- (100) Sr2CoZnN surface (space group P4/mmm), top layer SrCoN, then SrZn: r2SCAN E_vac − EF 2.55 eV
- (110) GdY15O24 surface (space group C2), top layer Y3O6, then Y, from the bulk band edges: HSE06 valence band maximum below the vacuum level 5.77 eV
- ferroelectric lithium metatantalate, C-for-O substitution (C_O): r2SCAN with HSE06 band edges (remark: further charges may be stable) (4+/2−) level relative to the valence band maximum 3.40 eV, (4+/2−) level's depth below the conduction band minimum 1.98 eV
- (21-31) phenakite-type lithium orthomolybdate surface, top layer Li, then Li and O: r2SCAN calculated surface gap 4.68 eV